{"formula": "rhombohedral NbRu3Si2V", "sg": "R3m, rhombohedral", "case": "+1% biaxial strain in the (0001) plane", "xc": "SevenNet-0 (machine-learned potential)", "strain energy E_s [meV atom⁻¹]": 2.270, "average in-plane normal stress (+ tensile, − compressive) [GPa]": 2.356}